r2SCAN run on InGaZnO4 in the amorphous phase, O atom (bonded to 2 In and 1 Ga; 3.47 Å from the defect) at an O vacancy (charge +2; the missing O was bonded to 3 In; nearest metals In at 2.1 Å, In at 2.2 Å, In at 2.4 Å, Ga at 3.2 Å and In at 3.3 Å) (remark: such values missed their lab check; a learned potential made the glass) finished: ¹⁷O quadrupolar coupling constant C_Q = 4.39 MHz, asymmetry parameter η of the electric field gradient tensor = 0.13
PBEsol on r2SCAN geometries run on Ga substituting for Ti in amorphous Ru50Ti50, mean value over the sites sampled (remark: the same calculation in r2SCAN missed its lab check; a learned potential made the glass; only 1 site gave a value; sites were chosen for an easy hop of the host's atom) finished: vacancy-hop activation energy relative to Ti self-diffusion (migration barrier difference minus binding energy) = -0.10 eV
LAK on r2SCAN geometries run on amorphous In-Ga-Zn-O (In:Ga:Zn = 1:3:6), O atom (bonded to 4 Zn; 3.22 Å from the defect) at interstitial H (charge +1; as a hydroxyl; nearest metals Zn at 2.3 Å, Zn at 2.4 Å, Ga at 2.5 Å, Zn at 2.6 Å and Ga at 2.7 Å) (remark: such values missed their lab check; a learned potential made the glass) finished: ¹⁷O quadrupolar coupling constant C_Q = -2.93 MHz
r2SCAN ΔSCF on HSE06 geometries run on orthorhombic-phase (100) Hf0.5Zr0.5O2 on top of a-SiO2, O atom (bonded to 3 Si at 1.80 to 1.86 Å; 4.7 Å from the defect's centre; 4.7 Å into the amorphous SiO2 from the other interface) at an O vacancy (charge +2; 4.6 Å into the amorphous SiO2 from the interface) in a stack (remark: atoms' shifts narrowly missed their lab check; one small model of the interface; the alloy is an ordered stand-in; atoms move off their sites; includes this model's interface dipole; not converged with the cell's size) finished: O 1s CLS referenced to the mean line inside the orthorhombic Hf0.5Zr0.5O2 without the defect = 4.46 eV